DFT results

aqueous [Al(C6H16NO3)(OH)(H2O)4]³⁺, octahedral, singlet, ligand bound by 1 alcohol OH, protonated at alcohol O ×2, amine N and coordinated alcohol O; ligand, in any protonation state: triethanolamine
functional: B3LYP-D4/C-PCM with 12 explicit outer waters
mean bond length from Al to the ligand's alcohol OH: 1.979 Å
average Al–O distance to the hydroxo ligands: 1.826 angstrom
average Al–O distance to the coordinated water molecules: 1.914 angstrom
number of hydrogen bonds donated to outer-sphere water molecules: 9
hydrogen-bond number N$_{HB}$ (donor: outer waters, acceptor: solute): 2